Calculated properties

Calculations on a LaScO3/KxAg1−xTaO3 (x = 0.5) heterostructure, coherently strained to (001)-oriented K0.5Ag0.5TaO3 with a dielectric-dependent hybrid+SOC (remark: this method failed a lab check: barrier for electrons) yield an electron barrier from the first layer into the second layer of -2.422 eV. Calculations on an AlxGa1−xAs (x = 0.75)/AlxGa1−xAs (x = 0.125) heterostructure, coherently strained to (110)-oriented Al0.75Ga0.25As with HSE06+SOC yield an electron barrier from the first layer into the second layer of -0.193 eV, a hole barrier from the first layer into the second layer of -0.370 eV, a calculated energy gap of the first layer of 1.975 eV and a calculated energy gap of the second layer of 1.411 eV. Calculations on a BiScO3/NaTaxNb1−xO3 (x = 0.75) heterostructure, coherently strained to (001)-oriented KTaO3 with a dielectric-dependent hybrid+SOC (remark: this method failed a lab check: barrier for electrons) yield an electron barrier from the first layer into the second layer of -0.666 eV. Calculations on a Si1−xGex (x = 0.78125)/Si1−xGex (x = 0.59375) heterostructure, coherently strained to (001)-oriented Ge with HSE06+SOC yield an electron barrier from the first layer into the second layer of -0.206 eV, a hole barrier from the first layer into the second layer of 0.103 eV, a calculated energy gap of the first layer of 0.813 eV and a calculated energy gap of the second layer of 0.710 eV.